Calculated properties

Boltzmann equation in PET-MAD, on a structure that the potential relaxed and DFT didn't predicts that RbLaF$_{4}$ (P2$_{1}$/m) (temperature: 300) has an average phonon thermal conductivity at room temperature from Boltzmann transport with an ML potential of 1.67 W m-1 K-1, a lattice thermal conductivity along the most conductive direction at room temperature from the Boltzmann transport equation with a machine-learned potential of 2.13 W m-1 K-1, a min. principal κ$_{L}$ (300 K, BTE, MLIP) of 1.15 W m-1 K-1, a ratio of largest to smallest principal lattice thermal conductivity at room temperature from the phonon Boltzmann equation with a machine-learnt potential of 1.86, an average lattice thermal conductivity without isotope scattering at room temperature from the Boltzmann transport equation with a machine-learned interatomic potential of 1.68 W m-1 K-1 and a phonon ⟨Γ/ω⟩ at room temperature (MLIP, BTE) of 4.9 %. PBEsol against the same structure gives UO$_{2}$(SO$_{4}$) (P4$_{2}$/m) (compare: structure) a PBEsol total energy minus that of the lower structure in the attempt's report of 38 meV/atom. linear response in PBEsol predicts that LaTh$_{2}$BiSb$_{2}$ (P-3m1) has a λ$_{e}$-ph of 0.26. DFT (r2SCAN) gives Cs$_{3}$AgSi$_{4}$ (Pmmn) a density of 3.60 g/cm^3, a decomposition energy (negative if stable) of -19 meV/atom and an E$_{coh}$ per atom of 3.09 eV/atom.